Calculated properties

compound, symmetry, system, measured, theory, result
LiCuNb2S4, "R-3m, No. 166", -, -, r²SCAN, density 5.08 g/cm³; cohesive energy 4.94 eV/atom
Pr2FeCoSi6, "Amm2, No. 38", -, -, r²SCAN, density 5.69 g/cm³; energy above competing phases 39 meV/atom; states at Fermi level 0.30 per eV per atom
MgNiGa5, "P4/mmm, No. 123", -, -, r²SCAN, density 6.31 g/cm³; energy above competing phases 68 meV/atom; cohesive energy 3.09 eV/atom; states at Fermi level 0.30 per eV per atom
Ti5Ga2C4, "R-3m, No. 166", -, -, r²SCAN, density 5.24 g/cm³; energy above competing phases 19 meV/atom; cohesive energy 6.26 eV/atom; states at Fermi level 0.30 per eV per atom
YPtP, "P-6m2, No. 187", -, -, r²SCAN, density 9.17 g/cm³; energy above competing phases -71 meV/atom; cohesive energy 5.91 eV/atom; states at Fermi level 0.36 per eV per atom
Au2HfIn, Fm-3m, -, -, PBE, density 14.55 g/cm³; energy above competing phases 53 meV/atom; cohesive energy 4.10 eV/atom; states at Fermi level 0.30 per eV per atom
SmBe2Si2, I4/mmm, -, -, r²SCAN, density 4.90 g/cm³; energy above competing phases 105 meV/atom; states at Fermi level 0.35 per eV per atom
antiperovskite Ca3SnO, Pm-3m, -, -, PBE, density 3.72 g/cm³; energy above competing phases -53 meV/atom; cohesive energy 4.03 eV/atom; states at Fermi level 0.01 per eV per atom
ErNiSi3, "Cmmm, No. 65", -, -, r²SCAN, density 6.47 g/cm³; energy above competing phases -16 meV/atom; states at Fermi level 0.22 per eV per atom
parkerite-type Ni3Bi2S2, -, -, "Ni3Bi2S2 (parkerite, Pmc21): density = 8.4 g/cm³", r²SCAN, density 8.48 g/cm³; energy above competing phases -10 meV/atom; cohesive energy 3.81 eV/atom; states at Fermi level 0.29 per eV per atom
Mg3IrPd2, "Cmmm, No. 65", -, -, r²SCAN, density 8.67 g/cm³; energy above competing phases -4 meV/atom; cohesive energy 4.03 eV/atom; states at Fermi level 0.20 per eV per atom
TbFe2Si2, "I4/mmm, No. 139", non-spin-polarized, -, r²SCAN, density 7.35 g/cm³; states at Fermi level 0.68 per eV per atom
tetragonal BiOCl, P4/nmm, -, density = 7.7 g/cm³ (298 K), r2SCAN+rVV10, density 7.76 g/cm³; energy above competing phases -121 meV/atom; cohesive energy 3.74 eV/atom
Tl2CdCl4, "Cmce, No. 64", -, -, r2SCAN+rVV10, density 5.34 g/cm³; energy above competing phases 39 meV/atom; cohesive energy 2.91 eV/atom
CaThBi4, "Cmcm, No. 63", -, -, r2SCAN+rVV10, density 9.87 g/cm³; energy above competing phases 6 meV/atom; cohesive energy 3.79 eV/atom; states at Fermi level 0.39 per eV per atom
LaScSi, "I4/mmm, No. 139", -, -, r²SCAN, density 4.57 g/cm³; energy above competing phases -30 meV/atom; states at Fermi level 0.55 per eV per atom
DyNiB4, "Pbam, No. 55", -, -, r²SCAN, density 7.65 g/cm³; energy above competing phases 60 meV/atom; states at Fermi level 0.28 per eV per atom
MgInAlO4, P2/m, -, -, r2SCAN+rVV10, density 4.95 g/cm³; cohesive energy 5.54 eV/atom
CsCl-type CaPd, -, -, -, PBE, density 5.50 g/cm³; energy above competing phases -10 meV/atom; cohesive energy 3.47 eV/atom; states at Fermi level 0.37 per eV per atom
Mo4CdB4, "P-4m2, No. 115", -, -, r2SCAN+rVV10, density 8.73 g/cm³; cohesive energy 6.04 eV/atom; states at Fermi level 0.291 per eV per atom
ScZr2Po6, "P-31m, No. 162", -, -, r2SCAN+rVV10, density 8.27 g/cm³; energy above competing phases 8 meV/atom; cohesive energy 4.23 eV/atom; states at Fermi level 0.25 per eV per atom
NaLi2Au, "Fm-3m, No. 225", -, -, r²SCAN, density 5.46 g/cm³; energy above competing phases 47 meV/atom; cohesive energy 2.21 eV/atom; states at Fermi level 0.30 per eV per atom
La2Ni2I, "P-6m2, No. 187", -, -, r²SCAN, density 6.64 g/cm³; energy above competing phases 7 meV/atom; cohesive energy 4.46 eV/atom; states at Fermi level 0.89 per eV per atom
NdInTe3, "Cmcm, No. 63", -, NdInTe3 (hexagonal): density = 7.12 g/cm³ (X-ray density), r²SCAN, density 6.70 g/cm³; energy above competing phases 57 meV/atom; states at Fermi level 0.01 per eV per atom